According to r2SCAN+U, RhNiLa2O6 (C2/m) has a volume of 12 Å3/atom.